Calculated properties

According to DFT (r2SCAN), Hf4Os3Ir (space group I4/mmm) has a D_calc of 17.89 g/cm3, a signed distance to the hull of all other phases (positive above) of 44 meV per atom, a cohesive energy of 7.92 eV per atom and a total DOS at the Fermi energy of 0.45 per eV per atom.
At the DFT (r2SCAN) level, MoTc2Ga2Ge4 (space group I4mm) shows a D_calc of 9.13 g/cm3, a signed distance to the hull of all other phases (positive above) of 26 meV per atom, a cohesive energy of 4.57 eV per atom and a total DOS at the Fermi energy of 0.11 per eV per atom.
At the DFT (r2SCAN) level, Zn2Li7Si (space group Imma) (spin polarization neglected) shows a D_calc of 2.09 g/cm3, a cohesive energy of 1.97 eV per atom and a total DOS at the Fermi energy of 0.255 per eV per atom.
According to DFT-PBE, Zr2CeSi2C (space group P4/mmm) has a D_calc of 5.61 g/cm3, a signed distance to the hull of all other phases (positive above) of 156 meV per atom, a cohesive energy of 6.29 eV per atom and a total DOS at the Fermi energy of 1.06 per eV per atom.
At the r2SCAN+rVV10 level, SmKS2 (space group R-3m) shows a D_calc of 3.95 g/cm3 and a signed distance to the hull of all other phases (positive above) of -178 meV per atom.
According to DFT (r2SCAN), SnInGd2 (space group I4/mmm) has a D_calc of 8.49 g/cm3, a cohesive energy of 4.12 eV per atom and a total DOS at the Fermi energy of 0.48 per eV per atom.
At the r2SCAN+rVV10 level, Sn2P2Se6 (space group Pc) shows a D_calc of 4.90 g/cm3, a signed distance to the hull of all other phases (positive above) of 9 meV per atom and a cohesive energy of 3.32 eV per atom. In experiments on Sn2P2Se6 (phase not stated), the density is 5.11 g/cm³ (monoclinic).
At the DFT (r2SCAN) level, AlBaSi5O2N7 (space group P1) shows a D_calc of 3.69 g/cm3, a signed distance to the hull of all other phases (positive above) of -8 meV per atom and a cohesive energy of 6.04 eV per atom.